DFT results

- octafluorocyclobutane adsorbed on dried amorphous SiO2, with strained, exposed Si and 1.4 free OH per nm², coverage 0.69 per nm², intact: r2SCAN+rVV10 (remark: one small patch, and a learned potential made the glass; the surface is metastable, as it has a lower form) deformation energy of the surface 0.01 eV, deformation energy of the adsorbate 0.02 eV, interaction energy of the deformed adsorbate and surface -0.57 eV, nonlocal dispersion term of the adsorption energy -0.34 eV